Simulation summary

We ran HSE06 on tetragonal VCo3Zn2 in P4/mmm, no. 123 (remark: without LO-TO splitting) and found that its maximum zone-center phonon frequency (no LO-TO splitting) is 297 cm^-1.